Calculated properties

Formula  Symmetry  Functional  Average unscreened plasma frequency [eV]
BaMo₂As₂  Amm2, no. 38  r2SCAN+rVV10, from the Fermi surface  1.40